{"formula": "amorphous indium-gallium oxide (3:1 In:Ga)", "case": "O atom (bonded to 4 In; 3.06 Å from the defect) at interstitial H (charge -1; as a hydroxyl; nearest metals In at 2.6 Å, In at 2.6 Å, In at 2.6 Å, In at 2.8 Å and In at 3.1 Å)", "xc": "DFT (r2SCAN)", "remark": "such values missed their lab check; a learned potential made the glass; it may ionize in a larger cell; metals trap two of the electrons, and in HSE06 such forms are almost never as stable as charge +1; includes a lasting rearrangement of the glass", "oxygen-17 quadrupolar coupling C_Q [MHz]": -1.87, "quadrupole asymmetry parameter η": 0.64}
{"formula": "low-density a-InGaZnO4 model with ρ = 4.75 g·cm⁻³", "case": "O atom (bonded to 2 In and 2 Zn; 3.91 Å from the defect) at interstitial H (charge +1; as a hydroxyl; nearest metals Zn at 2.5 Å, Ga at 2.6 Å, Zn at 2.6 Å, In at 2.6 Å and In at 2.8 Å)", "xc": "LAK on r2SCAN geometries", "remark": "such values missed their lab check; a learned potential made the glass; the sign means little, as η is near 1", "oxygen-17 quadrupolar coupling C_Q [MHz]": -2.15}
{"formula": "In-Ga-Zn oxide (amorphous, 1:1:2 metal atomic ratio)", "case": "O atom (bonded to 3 In and 1 Zn; 2.14 Å from the defect) at an O vacancy (charge +2; the missing O was bonded to 3 In and 1 Zn; nearest metals In at 2.1 Å, In at 2.2 Å, Zn at 2.4 Å, In at 2.8 Å and Zn at 3.5 Å)", "xc": "HSE06 on r2SCAN geometries", "remark": "such values missed their lab check; a learned potential made the glass; includes a lasting rearrangement of the glass", "oxygen-17 quadrupolar coupling C_Q [MHz]": 1.43}
{"formula": "In-Ga-Zn oxide (amorphous, 10:1:1 metal atomic ratio)", "case": "O atom (bonded to 4 In; 3.60 Å from the defect) at interstitial H (charge +1; as a hydroxyl; nearest metals In at 2.5 Å, In at 2.6 Å, In at 2.6 Å, In at 2.9 Å and In at 3.1 Å)", "xc": "HSE06 on r2SCAN geometries", "remark": "such values missed their lab check; a learned potential made the glass", "oxygen-17 quadrupolar coupling C_Q [MHz]": -2.92}
{"formula": "In-Ga-Zn oxide (amorphous, 1:3:6 metal atomic ratio)", "case": "O atom (bonded to 4 Zn; 3.29 Å from the defect) at an O vacancy (charge 0; the missing O was bonded to 1 In, 1 Ga and 2 Zn; nearest metals Ga at 1.7 Å, Zn at 1.7 Å, Zn at 1.9 Å, In at 2.8 Å and Ga at 3.5 Å)", "xc": "DFT (r2SCAN)", "remark": "such values missed their lab check; a learned potential made the glass", "oxygen-17 quadrupolar coupling C_Q [MHz]": 1.61, "quadrupole asymmetry parameter η": 0.70}
{"formula": "amorphous Ga-Zn oxide (Ga:Zn = 5:1)", "case": "O atom (bonded to 3 Ga; 3.91 Å from the defect) at interstitial H (charge +1; as a hydroxyl; nearest metals Ga at 2.4 Å, Zn at 2.4 Å, Ga at 2.6 Å, Ga at 3.1 Å and Ga at 3.2 Å)", "xc": "DFT (r2SCAN)", "remark": "such values missed their lab check; a learned potential made the glass", "oxygen-17 quadrupolar coupling C_Q [MHz]": 5.96, "quadrupole asymmetry parameter η": 0.35}
{"formula": "amorphous-phase In2O3", "case": "O atom (bonded to 3 In; 3.23 Å from the defect) at an O vacancy (charge 0; the missing O was bonded to 4 In; nearest metals In at 1.6 Å, In at 1.8 Å, In at 2.4 Å, In at 2.5 Å and In at 3.7 Å)", "xc": "LAK on r2SCAN geometries", "remark": "such values missed their lab check; a learned potential made the glass", "oxygen-17 quadrupolar coupling C_Q [MHz]": 4.98}
{"formula": "amorphous In-Ga-Zn oxide (In:Ga:Zn = 3:1:2)", "case": "O atom (bonded to 3 In and 1 Zn at 2.11 to 2.23 Å), defect-free, quenched sample 3", "xc": "HSE06 on r2SCAN geometries", "remark": "such values missed their lab check; a learned potential made the glass", "oxygen-17 quadrupolar coupling C_Q [MHz]": 2.65}
{"formula": "In-Ga-Zn oxide (amorphous, 3:2:1 metal atomic ratio)", "case": "O atom (bonded to 1 In, 1 Ga and 1 Zn at 1.82 to 2.13 Å), quenched structure 2, no defects", "xc": "DFT (r2SCAN)", "remark": "such values missed their lab check; a learned potential made the glass", "oxygen-17 quadrupolar coupling C_Q [MHz]": 5.21, "quadrupole asymmetry parameter η": 0.31}
{"formula": "In-Ga-Zn oxide (amorphous, 2:3:1 metal atomic ratio)", "case": "O atom (bonded to 2 In and 1 Ga; 2.25 Å from the defect) at an O vacancy holding two H (charge +2; as one H on metal and a hydroxyl; the missing O was bonded to 2 In, 1 Ga and 1 Zn; nearest metals Ga at 1.8 Å, In at 2.2 Å, Zn at 2.5 Å, In at 2.5 Å and In at 3.6 Å)", "xc": "LAK on r2SCAN geometries", "remark": "such values missed their lab check; a learned potential made the glass", "oxygen-17 quadrupolar coupling C_Q [MHz]": 5.04}
{"formula": "amorphous In-Zn oxide (In:Zn = 1:1)", "case": "O atom (of a hydroxyl; neighbours Zn at 2.06 Å (which has 4 O), In at 2.30 Å (6 O), In at 2.37 Å (6 O); H at 0.970 Å; 0.97 Å from the defect) at interstitial H (charge -1; as a hydroxyl; nearest metals Zn at 2.7 Å, In at 2.7 Å, In at 2.8 Å, Zn at 2.8 Å and In at 3.0 Å)", "xc": "LAK on r2SCAN geometries", "remark": "such values missed their lab check; a learned potential made the glass; it may ionize in a larger cell; metals trap two of the electrons, and in HSE06 such forms are almost never as stable as charge +1; includes a lasting rearrangement of the glass", "oxygen-17 quadrupolar coupling C_Q [MHz]": -6.77, "quadrupole asymmetry parameter η": 0.17}
{"formula": "In-Ga-Zn oxide (amorphous, 1:1:4 metal atomic ratio)", "case": "O atom (bonded to 1 In, 1 Ga and 2 Zn; 2.94 Å from the defect) at interstitial H (charge -1; as H on metal; nearest metals In at 1.8 Å, Ga at 2.4 Å, Zn at 2.6 Å, Zn at 2.7 Å and Ga at 3.3 Å)", "xc": "DFT (r2SCAN)", "remark": "such values missed their lab check; a learned potential made the glass; usually not the lowest form at this charge; the sign means little, as η is near 1", "oxygen-17 quadrupolar coupling C_Q [MHz]": 2.82, "quadrupole asymmetry parameter η": 0.95}
{"formula": "amorphous In-Ga-Zn oxide (In:Ga:Zn = 2:1:1)", "case": "O atom (bonded to 1 In, 1 Ga and 2 Zn; to 2 In, 1 Ga and 1 Zn without the defect; 3.21 Å from the defect) at an O vacancy holding one H (charge -1; as H on metal; the missing O was bonded to 1 In, 1 Ga and 1 Zn; nearest metals Zn at 1.9 Å, In at 2.2 Å, Ga at 2.4 Å, Ga at 3.0 Å and Ga at 3.4 Å)", "xc": "HSE06 on r2SCAN geometries", "remark": "such values missed their lab check; a learned potential made the glass; metals trap two of the electrons, and in HSE06 such forms are almost never as stable as charge +1; includes a lasting rearrangement of the glass", "oxygen-17 quadrupolar coupling C_Q [MHz]": -2.59}
{"formula": "amorphous In-Ga-Zn oxide (In:Ga:Zn = 4:1:1)", "case": "O atom (bonded to 3 In and 1 Ga; 2.52 Å from the defect) at an O vacancy holding one H (charge -1; as H on metal; the missing O was bonded to 4 In; nearest metals In at 1.8 Å, In at 2.0 Å, In at 2.6 Å, In at 2.8 Å and In at 3.4 Å)", "xc": "HSE06 on r2SCAN geometries", "remark": "such values missed their lab check; a learned potential made the glass; it may ionize in a larger cell; metals trap two of the electrons, and in HSE06 such forms are almost never as stable as charge +1", "oxygen-17 quadrupolar coupling C_Q [MHz]": -1.96}
{"formula": "amorphous indium-gallium oxide (1:1 In:Ga)", "case": "O atom (bonded to 4 In; 3.89 Å from the defect) at interstitial H (charge -1; as H on metal; nearest metals Ga at 1.6 Å, In at 1.8 Å, Ga at 3.3 Å, In at 3.3 Å and In at 3.5 Å)", "xc": "HSE06 on r2SCAN geometries", "remark": "such values missed their lab check; a learned potential made the glass; usually not the lowest form at this charge; includes a lasting rearrangement of the glass", "oxygen-17 quadrupolar coupling C_Q [MHz]": -3.03}
{"formula": "In-Ga-Zn oxide (amorphous, 5:1:6 metal atomic ratio)", "case": "O atom (bonded to 2 In and 2 Zn; 3.09 Å from the defect) at an O vacancy (charge 0; the missing O was bonded to 2 In and 2 Zn; nearest metals In at 1.4 Å, Zn at 2.2 Å, Zn at 2.6 Å, Zn at 2.6 Å and In at 2.7 Å)", "xc": "HSE06 on r2SCAN geometries", "remark": "such values missed their lab check; a learned potential made the glass", "oxygen-17 quadrupolar coupling C_Q [MHz]": 2.87}